Simulation summary

Within TASK, oxygen vacancy near the Al2O3/Ge(001) interface (Al2O3/Ge(001) interface 1 (upper Ge face), 3.5 Å into the a-Al2O3, site coordinated by 3 Al) (remark: one site in one model; shallow levels aren't counted; includes a wider rearrangement of the stack; a lower structure may be missing) is found to have a charge state stable for all Fermi levels in the Ge band gap of 2 e.
a Si dangling bond (backed by two O and one Ge) with P in place of the Si near the interface of SiO2 on Ge(001) (1.1 Å from interface 2 on the amorphous SiO2 side) was studied in r²SCAN (remark: one site in one model; shallow levels aren't counted), where its charge state stable for all Fermi levels in the Ge band gap equals 0.00 e.